Calculated properties

r2SCAN+rVV10 gives the etch step (*O)3SiF + NH3(g) → (*O)2SiF(NH2) + *OH (NH3 breaking the Si-O back bond) on α-cristobalite SiO2(101) with 4.9 single silanols per nm² (1.63 nm² cell) (remark: charges from the smooth valence density) a total Bader charge of the atoms that came from the gas (with the products adsorbed) of -0.03 e.